detailed balance with unit sticking on rev-vdW-DF2 gives RhF4 adsorbed on Al/Rh-terminated RhAl(110) (remark: this method missed its lab check on binding energies) a log10 of the desorption rate constant in s⁻¹ (200 °C) of -50.5, a log10 of the desorption rate constant in s⁻¹ (300 °C) of -38.5 and a log10 of the desorption rate constant in s⁻¹ (400 °C) of -30.1.

DFT (PBEsol) predicts that polar orthorhombic (Pca21) HfO2 ((111) film at 0% biaxial strain, uniform polarization reversal with the polar and spacer layers swapping roles) (remark: not checked against measurements) has a spontaneous polarization (half the charge switched along c) of 54.4 μC/cm².

HISS predicts that oxygen interstitial (O_i) in amorphous In-Ga oxide with In:Ga = 3:1 (peroxide-type site, coordination in charge state 0: O_a (Ga 1.95 Å, In 2.22 Å), O_b (Ga 1.93 Å, In 2.33 Å)) (remark: a learned potential made the glass; not checked against measurements, and a related check on crystals missed; a single hole may be bound too weakly; one site in one model) has an effective correlation energy U of -1.05 eV.

HSE06 hybrid DFT predicts that an O vacancy near the interface of SiO2 on 4H-SiC(11-20) (4.0 Å into the amorphous SiO2 from interface 2, at a site bonded to 2 Si) (remark: one site in one model; a metastable level; not converged with the cell's size; this method missed its lab check; includes rebonding) has a mass-weighted displacement ΔQ between the charge states (+1/0) of 16.8 amu^½ Å.

r2SCAN + one-dimensional multiphonon theory with HSE06 coupling gives P on Si's site in alpha-quartz SiO2 (space group P3221) (net spin 1 μB at charge 0 and 0 μB at charge -1, in a metastable form at charge 0) (remark: one charge is never the lowest (negative U); one vibration describes it poorly; other routes probably dominate; depends on where the coupling is taken; such values missed their lab check badly, and real capture can be far faster) a direct multiphonon capture cross-section at 300 K (hole capture at charge -1) of 6.1e-17 cm².

ωB97M(2) with measured sublimation enthalpies gives the overall reaction MoCl4(g) + (4/3) NH3(g) = Mo(s) + (2/3) N2(g) + 4 HCl(g) (remark: the same calculation in ωB97M-V missed its lab check) a reaction enthalpy at 298 K of 0.32 eV.

RPBE//rev-vdW-DF2 gives *W(CH3) → *W(CH2) + *H over W(110) (remark: this method puts whole depositions too far uphill) a reaction energy (each species adsorbed separately) of 0.02 eV.

B2GP-PLYP-D3(BJ)//ωB97X-D3(BJ) gives the gas-phase dissociation Te(iPr)2 → Te(iPr) + iPr (remark: not checked against measurements; a structure keeps a stray imaginary mode) a bond dissociation energy at 0 K of 2.03 eV.

r2SCAN meta-GGA gives wz-Al0.67Sc0.33N with a cation-site In concentration of 2.08% (no applied stress, one SQS realization with cell contents Al31Sc16InN48) (remark: the same calculation in HSE06 missed its lab check) a theoretical band gap (counting any defect levels) of 3.8 eV.

ωB97M-V//ωB97X-D3(BJ) gives the gas-phase ion-pair formation e⁻ + HfMeCl → HfMe⁺ + Cl⁻ + e⁻ (remark: not checked against measurements; spin-contaminated) a thermochemical threshold energy at 0 K of 7.96 eV.

r2SCAN meta-GGA predicts that a Zn atom (bonded to 4 O; 3.52 Å from the defect) at an O vacancy (charge +2; the missing O was bonded to 2 In and 2 Zn; nearest metals In at 2.1 Å, Zn at 2.6 Å, Zn at 2.6 Å, In at 2.7 Å and Zn at 3.2 Å) in amorphous In-Zn oxide (In:Zn = 1:3) (remark: such values missed their lab check; a learned potential made the glass; includes a lasting rearrangement of the glass) has a quadrupole coupling C_Q of ⁶⁷Zn of -8.8 MHz and a field-gradient asymmetry η of 0.54.

r2SCAN meta-GGA gives a free-standing 1.15 nm diameter [10-10] nanowire of Ru (space group P63/mmc) (36 atoms per repeat) a share of the bulk's bonds lost in the ideal cut (bonds of up to 3.17 Å) of 22 % and a share of undercoordinated atoms in the ideal cut of 67 %.